rev-vdW-DF2 gives the reaction Ir(acac)* + H* → Ir* + Hacac* on Ir(211) (Hacac: acetylacetone (enol), acac: acetylacetonate) (remark: a much lower path may exist; DFT didn't follow the whole path) an Ir–O distance in the transition state, breaking bond of 2.10 Å, a transition-state O–H distance for the bond being formed of 3.98 Å, an abs(ν_imag) at the TS, rigid slab of 41 cm^-1, a net Bader charge of the adsorbate at the transition state of -0.46 e and a ΔZPE‡ (forward) of -0.05 eV.